With r2SCAN meta-GGA, we obtain for a 2D form of NbO2I an electron affinity χ of 4.73 eV. Calculations on the (11-20) surface of AgInSeTe (R3m) (6.7 Å film) with BEEF-vdW yield an electron affinity χ of 4.93 eV. With HISS, we obtain for the (100) MgZn5O6 surface (C2/m) (19.1 Å thick film) an electron affinity χ of 2.65 eV. With r2SCAN meta-GGA, we obtain for the (010) ordered SrS0.25Se0.75 surface (P2/c) (8.7 Å thick film) an electron affinity χ of 1.89 eV. Calculations on a (100) surface slab of TlCu3Se2 (~14 Å thick) with optPBE-vdW yield an electron affinity χ of 3.99 eV. Calculations on the (111) Ba2OsH6 surface (Fm-3m) (9.2 Å thick film) with vdW-DF2 (remark: doubtful: the pseudopotential, basis or grid may have caused an error) yield an electron affinity χ of 0.48 eV. With rVV10, we obtain for a 2D form of LuScS2Br2 (Pmm2) (1-layer) (remark: doubtful) an electron affinity χ of 4.63 eV. With EV93, we obtain for the (101) Y2Ti2O5S2 surface (I4/mmm) (7.4 Å thick film) an electron affinity χ of 3.08 eV. Calculations on the (100) CdHgZnS3 surface (P2_1) (6.0 Å thick film) with BEEF-vdW yield an electron affinity χ of 4.27 eV. With PBEsol+D3(BJ), we obtain for the (11-20) RbGeSbBr6 surface (P312) (3.6 Å thick film) an electron affinity χ of 3.59 eV. With TASK, we obtain for Br substituting for I (2-fold site) in a sheet of ScOI (12.5% Br) (remark: doubtful) an electron affinity χ of 3.35 eV. With DFT-LDA, we obtain for a 2D form of PtSn2Nb2S10 (Cm) (N = 2 layers) an electron affinity χ of 5.97 eV. With r2SCAN meta-GGA, we obtain for the (100) surface of CuTa2O6 (Imm2) (11.3 Å film) an electron affinity χ of 6.01 eV. Calculations on the (010) ordered In0.5Al0.5Se surface (P-1) (10.1 Å thick film) with r2SCAN meta-GGA yield an electron affinity χ of 3.82 eV. Calculations on the (100) HfSn2GeO8 surface (Cmmm) (9.9 Å thick film) with HSE06 hybrid DFT yield an electron affinity χ of 5.22 eV. Calculations on the (100) surface of Pb4Se3Te (P21/m) (10.1 Å film) with DFT (PBEsol) (remark: doubtful: the cells may differ in a second way, such as a distortion that only some of them made, so their differences needn't come from the stated change) yield an electron affinity χ of 3.63 eV. With r2SCAN meta-GGA, we obtain for the (11-20) ordered MgSe0.5Te0.5 surface (R3m) (19.7 Å thick film) an electron affinity χ of 3.24 eV. Calculations on the (010) Sc2GaAlN4 surface (C2/m) (7.7 Å thick film) with HISS yield an electron affinity χ of 2.19 eV. With r2SCAN+D3(BJ)-ATM, we obtain for the (010) YGe2NbO6 surface (Amm2) (12.4 Å thick film) an electron affinity χ of 3.09 eV. With r2SCAN meta-GGA, we obtain for the (001) In2ZrCl6 surface (C2/m) (5.7 Å thick film) an electron affinity χ of 4.03 eV. With DFT (PBEsol), we obtain for the (001) InBr2 surface (Pnna) (10.3 Å thick film) an electron affinity χ of 4.04 eV. Calculations on a 2D form of Mo2SSe2Te (C2/m) (N = 2 layers) with DFT-LDA yield an electron affinity χ of 4.83 eV. Calculations on the (001) surface of MgBi2O6 (P42/mnm) (4.9 Å film) with r2SCAN meta-GGA yield an electron affinity χ of 5.95 eV. With r2SCAN meta-GGA, we obtain for the (11-20) RbCaCO3F surface (P-6m2) (12.8 Å thick film) an electron affinity χ of 1.18 eV. Calculations on the (11-20) K3Cl2I surface (P-3m1) (11.4 Å thick film) with r2SCAN+D3(BJ) yield an electron affinity χ of 1.14 eV. With DFT (PBEsol), we obtain for a (100) surface slab of SrO2 (~10 Å thick) an electron affinity χ of 1.52 eV. With mTASK, we obtain for a sheet of SnPt2O6 (C2/m) (1 layer) an electron affinity χ of 4.42 eV. With r2SCAN meta-GGA, we obtain for a (010) surface slab of ordered Cd0.8Zn0.2S (approximately 10 Å thick, {110} in cubic notation) an electron affinity χ of 4.10 eV. Calculations on the (001) SrSeO4 surface (Cmcm) (11.3 Å thick film) with TASK yield an electron affinity χ of 1.66 eV. Calculations on a sheet of Zr2SSe3 (Pmn21) (4 layers) with r2SCAN+rVV10 (remark: doubtful) yield an electron affinity χ of 5.21 eV. With rev-vdW-DF2+U, we obtain for a 2D form of UO2Br (Cmcm) (N = 2 layers) an electron affinity χ of 5.71 eV. With TASK, we obtain for a (110) film of BaPdS2 (about 11 Å thick) an electron affinity χ of 2.45 eV.